CdO₃Sn (Cm), +2% biaxial strain in the (100) plane, other dimensions held / MACE-MPA-0 (machine-learned potential) / ΔE vs. the undeformed cell 11.19 meV atom⁻¹ / average in-plane normal stress (+ tensile, − compressive) 6.451 GPa